DFT results

Crystal	Symmetry	Method	Remark	ΔE$_{mix}$ vs. Pm HfWO$_5$ and Pm HfMoO$_5$ [meV/atom]
ordered HfMo$_{0.5}$W$_{0.5}$O$_5$	Cm	PBEsol	doubtful: the cell and its end members may not have kept one structure	1.075